Simulation summary

- alpha-Al2O3 in R-3c, Ge on Al's site, charge -3, Ge relaxed off the site, no free-carrier scattering, 1e20 defects/cm³: PBEsol (partly with r2SCAN force constants) + T-matrix and Boltzmann transport (remark: the same calculation in r2SCAN missed its lab check on dopants that give free carriers; the defect's scattering is probably a little low) average rate of phonon scattering by defects at 2 THz from bond-stiffness changes alone 5.9 ns⁻¹, average rate of phonon scattering by defects at 3 THz from bond-stiffness changes alone 140 ns⁻¹, average rate of phonon scattering by defects at 4 THz from bond-stiffness changes alone 170 ns⁻¹, average rate of phonon scattering by defects at 6 THz from bond-stiffness changes alone 330 ns⁻¹, average rate of phonon scattering by defects at 8 THz from bond-stiffness changes alone 260 ns⁻¹, average rate of phonon scattering by defects at 12 THz from bond-stiffness changes alone 300 ns⁻¹
- boron nitride in #216, substitutional Be on the B site, charge -1, defect conc. 1E20 cm-3, w/o free-carrier scattering: r2SCAN + T-matrix and Boltzmann transport (remark: this method missed its lab check on dopants that give free carriers; the defect's scattering is probably a little low) average rate of phonon scattering by defects at 3 THz from bond-stiffness changes alone 0.013 ns⁻¹, average rate of phonon scattering by defects at 4 THz from bond-stiffness changes alone 0.042 ns⁻¹, average rate of phonon scattering by defects at 6 THz from bond-stiffness changes alone 0.23 ns⁻¹, average rate of phonon scattering by defects at 8 THz from bond-stiffness changes alone 0.81 ns⁻¹, average rate of phonon scattering by defects at 12 THz from bond-stiffness changes alone 6.6 ns⁻¹, average rate of phonon scattering by defects at 16 THz from bond-stiffness changes alone 37 ns⁻¹
- zinc-blende InP in F-43m, Mn on In's site, charge -1, 5 unpaired electrons, no free-carrier scattering, 1e20 defects/cm³: HSE06 (partly with r2SCAN force constants) + T-matrix and Boltzmann transport (remark: the same calculation in r2SCAN missed its lab check on dopants that give free carriers; the defect's scattering is probably a little low; leaves out scattering by the defect's spin or reorientation; the change in the bonds probably reaches beyond the atoms calculated) average rate of phonon scattering by defects at 0.5 THz from bond-stiffness changes alone 0.015 ns⁻¹, average rate of phonon scattering by defects at 1 THz from bond-stiffness changes alone 0.32 ns⁻¹, average rate of phonon scattering by defects at 1.5 THz from bond-stiffness changes alone 2.7 ns⁻¹, average rate of phonon scattering by defects at 2 THz from bond-stiffness changes alone 10 ns⁻¹, average rate of phonon scattering by defects at 3 THz from bond-stiffness changes alone 19 ns⁻¹
- beta-Ga2O3 in C2/m, interstitial Li, charge +1, no free-carrier scattering, 1e20 defects/cm³: r2SCAN + T-matrix and Boltzmann transport (remark: this method missed its lab check on dopants that give free carriers; the defect's scattering is probably a little low; the longest shear waves are probably too slow) average rate of phonon scattering by defects at 1 THz from bond-stiffness changes alone 0.24 ns⁻¹
- 3C-SiC in F-43m, interstitial Au, charge +1, no free-carrier scattering, 1e20 defects/cm³: HSE06 (partly with r2SCAN force constants) + T-matrix and Boltzmann transport (remark: the same calculation in r2SCAN missed its lab check on dopants that give free carriers; the defect's scattering is probably a little low; from a small supercell, whose images affect the defect strongly) average rate of phonon scattering by defects at 2 THz from bond-stiffness changes alone 0.11 ns⁻¹, average rate of phonon scattering by defects at 3 THz from bond-stiffness changes alone 0.73 ns⁻¹, average rate of phonon scattering by defects at 4 THz from bond-stiffness changes alone 3.2 ns⁻¹, average rate of phonon scattering by defects at 6 THz from bond-stiffness changes alone 39 ns⁻¹, average rate of phonon scattering by defects at 8 THz from bond-stiffness changes alone 170 ns⁻¹, average rate of phonon scattering by defects at 12 THz from bond-stiffness changes alone 210 ns⁻¹
- wurtzite beryllia, substitutional Ga on the Be site, charge +1, defect conc. 1E20 cm-3, w/o free-carrier scattering: r2SCAN + T-matrix and Boltzmann transport (remark: this method missed its lab check on dopants that give free carriers; the defect's scattering is probably a little low) average rate of phonon scattering by defects at 3 THz from bond-stiffness changes alone 0.23 ns⁻¹, average rate of phonon scattering by defects at 4 THz from bond-stiffness changes alone 0.83 ns⁻¹, average rate of phonon scattering by defects at 6 THz from bond-stiffness changes alone 5.9 ns⁻¹, average rate of phonon scattering by defects at 8 THz from bond-stiffness changes alone 33 ns⁻¹, average rate of phonon scattering by defects at 12 THz from bond-stiffness changes alone 53 ns⁻¹, average rate of phonon scattering by defects at 16 THz from bond-stiffness changes alone 37 ns⁻¹
- cubic aluminium phosphide, substitutional Ga on the Al site, neutral defects at 1e20 cm⁻³: r2SCAN + T-matrix and Boltzmann transport (remark: this method missed its lab check) average rate of phonon scattering by defects at 1 THz from bond-stiffness changes alone 0.00086 ns⁻¹, average rate of phonon scattering by defects at 1.5 THz from bond-stiffness changes alone 0.0052 ns⁻¹, average rate of phonon scattering by defects at 2 THz from bond-stiffness changes alone 0.019 ns⁻¹, average rate of phonon scattering by defects at 3 THz from bond-stiffness changes alone 0.14 ns⁻¹, average rate of phonon scattering by defects at 4 THz from bond-stiffness changes alone 0.77 ns⁻¹, average rate of phonon scattering by defects at 6 THz from bond-stiffness changes alone 0.70 ns⁻¹
- indium gallium zinc oxide in #160, substitutional As on the Zn site, ordered approximant, net defect charge +1 e, 1×10²⁶ defects/m³, e-ph scattering omitted: r2SCAN + T-matrix and Boltzmann transport (remark: this method missed its lab check on dopants that give free carriers; the defect's scattering is probably a little low; the real, disordered material conducts heat much less well) average rate of phonon scattering by defects at 0.5 THz from bond-stiffness changes alone 0.071 ns⁻¹, average rate of phonon scattering by defects at 1 THz from bond-stiffness changes alone 1.4 ns⁻¹, average rate of phonon scattering by defects at 1.5 THz from bond-stiffness changes alone 12 ns⁻¹, average rate of phonon scattering by defects at 2 THz from bond-stiffness changes alone 140 ns⁻¹, average rate of phonon scattering by defects at 3 THz from bond-stiffness changes alone 66 ns⁻¹, average rate of phonon scattering by defects at 4 THz from bond-stiffness changes alone 70 ns⁻¹